* Ga at the Σ7 (21-30)[0001] symmetric tilt grain boundary in hcp Ru, most stable site, one solute atom per 0.61 nm²: r2SCAN meta-GGA nearest Ru neighbor distance of the Ga solute 2.39 angstrom, Bader partial charge of the Ga impurity atom 0.39 e, Ga solute Voronoi volume 13.9 Å^3